compound  symmetry  case  theory  remark  result
amorphous InGaZnO4 of low density (4.75 g/cm³)  -  H atom (neighbours Ga at 1.60 Å (which has 3 O), In at 2.33 Å (4 O); nearest O at 2.74 and 2.78 Å) at an O vacancy holding one H (charge 0; as H on metal; the missing O was bonded to 2 In and 1 Ga; nearest metals Ga at 1.8 Å, In at 2.3 Å, Zn at 2.9 Å, In at 3.0 Å and Ga at 3.1 Å)  LAK on r2SCAN geometries  not checked against measurements; a learned potential made the glass; this form is never the stable one in HSE06  isotropic ¹H hyperfine coupling 8.2 MHz; principal ¹H hyperfine value (smallest in size) 6.3 MHz; principal ¹H hyperfine value (middle in size) 6.6 MHz; principal ¹H hyperfine value (largest in size) 11.7 MHz
Pt(111) (clean surface)  -  O atom (bonded to C, and to Pt of the surface) of intact adsorbed HCOOH, coverage = 0.94/nm2  RPBE ΔSCF on r2SCAN+rVV10 geometries  not checked against measurements  core-level O 1s binding-energy shift (relative to O bonded to C in gaseous HCOOH, after adding the adsorbate-free surface's work function) -1.39 eV
amorphous In-Ga oxide (In:Ga = 2:1)  -  O atom (bonded to 4 In at 2.11 to 2.26 Å), defect-free, quenched sample 6  r2SCAN  such values missed their lab check; a learned potential made the glass  quadrupole coupling C_Q of ¹⁷O 1.47 MHz; field-gradient asymmetry η 0.77
GaN (gallium mononitride)  -  Zn–F complex (Zn(Ga)–F(N)), charge 0, spin 1/2, about C1 symmetry, nucleus: N with 4 Ga at 1.94 to 1.96 Å, 1.96 Å from the atom with the most spin, the lower in isotropic coupling's size of 2 such  HSE06  this charge is never the stable one  principal ¹⁴N hyperfine value (smallest in size) 23.5 MHz; principal ¹⁴N hyperfine value (middle in size) 23.5 MHz; principal ¹⁴N hyperfine value (largest in size) 31.3 MHz; core-polarization part of the isotropic ¹⁴N hyperfine coupling -2.09 MHz
amorphous In-Ga-Zn oxide (In:Ga:Zn = 1:1:2)  -  O atom (bonded to 3 In and 1 Zn; 2.78 Å from the defect) at an O vacancy (charge +2; the missing O was bonded to 2 In and 2 Zn; nearest metals Zn at 2.3 Å, In at 2.3 Å, In at 2.3 Å, Zn at 2.8 Å and Zn at 3.2 Å)  LAK on r2SCAN geometries  such values missed their lab check; a learned potential made the glass  quadrupole coupling C_Q of ¹⁷O 0.75 MHz
an extra Y atom in amorphous HfO2  -  charge +3, Fermi level at mid-gap, mean over cells' lowest sites  DD-PBE0 on r2SCAN geometries  not checked against measurements; a learned potential made the glass; the glass settled further in some cells  solution energy (against a free Y atom) -9.31 eV
V_O near the a-ZrO2/a-Al2O3 interface  -  5.4 Å into the amorphous ZrO2 from interface 1, total charge 0, reaction: the O vacancy + H2 → 2 H on its cations  r2SCAN+rVV10  one path at one site in one model; the start was held apart, and is no minimum; the H2 is bound to the site; not checked against measurements  energy of the initial state relative to the neutral site alone and H2 in the gas -0.06 eV
gas-phase oxidative addition Cu(hfac) + SiH2Cl2 → Cu(SiH2Cl)(hfac)Cl  -  hfac: hexafluoroacetylacetonate  PBE0-D3(BJ)//ωB97X-D3(BJ)  the same calculation in ωB97M-V missed its lab check on activation energies  activation enthalpy at 298 K (from separated reactants, triplet path) 157.6 kJ/mol
monoclinic hafnium(IV) oxide  -  W–Sc complex (W(Hf)–Sc(Hf)), charge +2, spin 1/2, about C1 symmetry, nucleus: Hf with 7 O at 2.03 to 2.20 Å, 2.14 Å from the atom with the most spin  HSE06  the isotropic part lacks core polarization  isotropic ¹⁷⁷Hf hyperfine coupling a -18.6 MHz; axial ¹⁷⁷Hf hyperfine coupling b (A∥ = a + 2b) -0.80 MHz
amorphous Ga-Zn oxide (Ga:Zn = 1:2)  -  Ga atom (bonded to 4 O; 2.80 Å from the defect) at interstitial H (charge -1; as a hydroxyl; nearest metals Ga at 2.4 Å, Ga at 2.5 Å, Zn at 2.8 Å, Ga at 2.8 Å and Zn at 3.3 Å)  LAK on r2SCAN geometries  such values missed their lab check; a learned potential made the glass; it may ionize in a larger cell; metals trap two of the electrons, and in HSE06 such forms are almost never as stable as charge +1; includes a lasting rearrangement of the glass  quadrupole coupling C_Q of ⁷¹Ga -19.0 MHz
gaseous SnBr3I  -  name: tribromoiodotin  binary-encounter-Bethe (BEB) theory on G0W0 levels//ωB97X-D3(BJ)  not checked against measurements  total electron-impact ionization cross section at 12 eV 1.13 Å²; total electron-impact ionization cross section at 15 eV 5.09 Å²; total electron-impact ionization cross section at 20 eV 10.8 Å²; total electron-impact ionization cross section at 30 eV 17.4 Å²; total electron-impact ionization cross section at 50 eV 21.3 Å²; total electron-impact ionization cross section at 70 eV 21.2 Å²
reaction PtCl2(CO)2* + Si* → PtCl(CO)2* + SiCl* on Si-terminated PtSi(011) (axes b < a < c) precovered with 15.8 Si per nm²  -  in-plane cell area 1.58 nm²  RPBE//rev-vdW-DF2  the surface itself rearranges; an adsorbed state may be short-lived; the search may have missed a lower arrangement of the layer; a lower path, on which other bonds change too, may exist; the barrier may be too low, as DFT didn't follow the whole path; DFT didn't follow the whole path; further bonds break past the saddle  activation barrier from the separately adsorbed reactants 1.19 eV
W diffusion along the symmetrical [1-10] tilt boundary (Σ = 3, (112) boundary plane) in face-centred cubic Ir  -  -  r2SCAN  this method missed its lab check  segregation energy from its most stable site in bulk Ir (negative if bound) -0.05 eV
O-transfer channel of the gas-phase IrH(PF3)3 + N2O reaction leading to IrH(O)(PF3)3 + N2  -  -  PW6B95-D3(BJ)//ωB97X-D3(BJ)  the same calculation in ωB97M-V missed its lab check on activation energies; strong spin-orbit coupling is left out; a far lower saddle may exist  transition-state enthalpy at 298 K (relative to the separated reactants, triplet path, step 1 of 2) 231.4 kJ/mol
fluorite calcium difluoride  -  Y–O complex (Y(Ca)–O(F)), charge 0, C3v symmetry, local vibrational mode: the 2nd highest of 2, 2-fold degenerate  r2SCAN  may lie within the host's longitudinal optical band  harmonic wavenumber 450 cm-1; harmonic wavenumber (from the fewer displacements used to compare functionals) 452 cm-1
β-Ga2O3  C2/m  Fe on Ga's site next to Ge on Ga's site, in its lowest form at each charge  HSE06  the pair may not be bound; the supercell may bias an open shell's anisotropy; not checked against measurements  slope of the formation energy with tensile biaxial strain in the (001) plane (charge +2, Fermi level at the valence band top) 33 meV/%; slope of the formation energy with tensile strain under uniaxial stress along [100] (charge +2, Fermi level at the valence band top) 32 meV/%
the reaction IrCl(CO)3* → IrCl(CO)2* + CO* on Si-terminated IrSi(011) (axes b < a < c) precovered with 7.6 I per nm²  -  1.57 nm² cell  harmonic transition-state theory on rev-vdW-DF2  this method missed its lab check on clean surfaces' barriers; no saddle was found on the path; may be too fast, as any rise to the separated fragments isn't counted  log10 of the forward rate constant in s⁻¹ (200 °C) 7.7; log10 of the forward rate constant in s⁻¹ (300 °C) 9.1; log10 of the forward rate constant in s⁻¹ (400 °C) 10.1; log10 of the reaction probability per collision from the gas (300 °C, if the layer doesn't block it) -3.4
cubic Mo (molybdenum)  Im-3m, no. 229  Cu randomly substituted for Mo, concentration of 3.0 per 100 host sites, no thermal vibrations, isotropic average  LDA + Kubo-Greenwood on PBEsol geometries  -  residual resistivity 19.7 μΩ cm; residual resistivity per defect concentration 6.6 μΩ cm per % of sites
Ru2Al3  I4/mmm  interstitial He, another low site, He next to 1 Al and 1 Ru, 1.14 Å from the nearest ideal Al site  r2SCAN  -  vibrational energy ħω of He in the fixed host (lowest of three modes) 47 meV; vibrational energy ħω of He in the fixed host (middle of three modes) 47 meV; vibrational energy ħω of He in the fixed host (highest of three modes) 97 meV
Re-substituted InGaZnO4 (R3m, 11.1% of the In sublattice, 1.4×10²¹ cm⁻³)  -  non-SOC calculation, crystal with distinct Ga and Zn layers, ordered array of charge-neutral dopants, undoped lattice constants from r2SCAN  HSE06 on r2SCAN geometries  this method missed its lab check  calculated change in the band gap (undoped host with as many electrons in jellium) -0.130 eV; rise of the absorption edge (undoped host with as many electrons in jellium) 1.257 eV; optical effective mass (undoped host with as many electrons in jellium) 0.443 m_e; unscreened plasma energy (undoped host with as many electrons in jellium) 2.06 eV
α-cristobalite SiO2(101) with 4.9 Q3 silanols (single Si-OH) per nm²  -  reaction O-La(iPrCp)2* + O3 → O-La(iPrCp)(iPrCpO3)* (oxidant's insertion; following O-H* + La(iPrCp)3 → O-La(iPrCp)2* + iPrCpH; the grafted La is bonded to two O and two OH of the surface), A = 1.63 nm² per surface cell  r2SCAN+rVV10  not checked against measurements; a barrierless path may exist; a higher saddle may lie on the way; one determinant describes ozone poorly; the reference surface relaxed to a lower form  transition-state energy (relative to the separated reactants) -0.02 eV
an adlayer of atomic N on Al/Cu-terminated η2-CuAl(001) (axes b < c < a)  -  1.23 nm² cell  optB88-vdW//rev-vdW-DF2  not checked against measurements; the surface itself rearranges; at best metastable in rev-vdW-DF2  mean formation energy per adsorbate (11.4 per nm², against N2(g)) -0.70 eV; mean formation energy per adsorbate (12.2 per nm², against N2(g)) -0.54 eV
near-surface diffusion of H away from the bulk in Co/Si-terminated CoSi2(110)  -  9.9 H/nm² adlayer (8 per cell), initial state: weakest-bound atom at its most stable site up to 2.15 Å deep, final state: at its most stable surface site, others adsorbed throughout  RPBE on rescaled rev-vdW-DF2 geometries  not checked against measurements; the saddle leads to a state with another adatom moved  overall barrier (without zero-point energy) 0.08 eV
reaction NbCl5* + Si* -> NbCl4* + SiCl* on silicon-terminated NbSi2(10-12) precovered with 13.7 Si/nm²  -  in-plane cell area 1.53 nm²  harmonic transition-state theory on RPBE//rev-vdW-DF2  a ligand has nearly left the adsorbed molecule; the surface itself rearranges; the layer has a lower arrangement that the search missed; may be too fast, as any rise to the separated fragments isn't counted  log10 of the forward rate constant in s⁻¹ (200 °C, per site at unit coverages) 4.4; log10 of the forward rate constant in s⁻¹ (300 °C, per site at unit coverages) 5.8; log10 of the forward rate constant in s⁻¹ (400 °C, per site at unit coverages) 6.9